Zr4CuAl2 [I4mm] | DFT (r2SCAN) | interband ε2 (3 eV): 14 | interband ε2 (5 eV): 8.8
CoRhTe4 [P2/m] | r2SCAN+rVV10 | interband ε2 (0.5 eV): 34 | interband ε2 (0.75 eV): 26 | interband ε2 (1 eV): 26 | interband ε2 (1.25 eV): 21 | interband ε2 (1.5 eV): 18 | interband ε2 (2 eV): 20
ScZrW4 [F-43m] | DFT (r2SCAN) | interband ε2 (0.5 eV): 64 | interband ε2 (0.75 eV): 70 | interband ε2 (1 eV): 44 | interband ε2 (1.25 eV): 31 | interband ε2 (1.5 eV): 27 | interband ε2 (2 eV): 32
Y5IrCu4 [P4/mmm] | DFT (r2SCAN) | interband ε2 (0.5 eV): 82 | interband ε2 (0.75 eV): 42 | interband ε2 (1 eV): 21 | interband ε2 (1.25 eV): 12 | interband ε2 (1.5 eV): 8.3 | interband ε2 (2 eV): 7.2
Y2MgRh3Ge4 [P-4m2] | DFT (r2SCAN) | interband ε2 (0.5 eV): 73 | interband ε2 (0.75 eV): 53 | interband ε2 (1 eV): 30 | interband ε2 (1.25 eV): 21 | interband ε2 (1.5 eV): 16 | interband ε2 (2 eV): 10
Sr3Rh4Ga2 [C2/m] | DFT (r2SCAN) | interband ε2 (3 eV): 10 | interband ε2 (5 eV): 3.6
Mg6Pt [Cmcm] | DFT (r2SCAN) | interband ε2 (0.5 eV): 101 | interband ε2 (0.75 eV): 84 | interband ε2 (1 eV): 48 | interband ε2 (1.25 eV): 32 | interband ε2 (1.5 eV): 28 | interband ε2 (2 eV): 14
Ta4GaC2S [P-6m2] | DFT (r2SCAN) | interband ε2 (0.5 eV): 55 | interband ε2 (0.75 eV): 68 | interband ε2 (1 eV): 47 | interband ε2 (1.25 eV): 38 | interband ε2 (1.5 eV): 25 | interband ε2 (2 eV): 16
LaNiPdSb2 [P4/nmm] | DFT (r2SCAN) | interband ε2 (0.5 eV): 74 | interband ε2 (0.75 eV): 39 | interband ε2 (1 eV): 25 | interband ε2 (1.25 eV): 16 | interband ε2 (1.5 eV): 16 | interband ε2 (2 eV): 15
La4IrAu [P21/m] | DFT (r2SCAN) | interband ε2 (3 eV): 9.6 | interband ε2 (5 eV): 7.2
rock-salt YSe [Fm-3m] | DFT (r2SCAN) | interband ε2 (0.5 eV): 3.6 | interband ε2 (0.75 eV): 2.0 | interband ε2 (1 eV): 1.8 | interband ε2 (1.25 eV): 1.7 | interband ε2 (1.5 eV): 1.7 | interband ε2 (2 eV): 1.4
Zr2Ni5Ir [Pbam] | DFT (r2SCAN) | interband ε2 (3 eV): 28 | interband ε2 (5 eV): 9.9
Mg3Ag4Zn4 [I4/mmm] | DFT (r2SCAN) | interband ε2 (0.5 eV): 75 | interband ε2 (0.75 eV): 33 | interband ε2 (1 eV): 21 | interband ε2 (1.25 eV): 15 | interband ε2 (1.5 eV): 16 | interband ε2 (2 eV): 19
ScPdZnAl [F-43m] | DFT (r2SCAN) | interband ε2 (3 eV): 8.6 | interband ε2 (5 eV): 9.7
Hf2BiAs [P63/mmc] | DFT (r2SCAN) | interband ε2 (0.5 eV): 57 | interband ε2 (0.75 eV): 42 | interband ε2 (1 eV): 33 | interband ε2 (1.25 eV): 28 | interband ε2 (1.5 eV): 21 | interband ε2 (2 eV): 14
VCr2Ir3 [Cmmm] | DFT (r2SCAN) | interband ε2 (0.5 eV): 50 | interband ε2 (0.75 eV): 51 | interband ε2 (1 eV): 46 | interband ε2 (1.25 eV): 41 | interband ε2 (1.5 eV): 41 | interband ε2 (2 eV): 43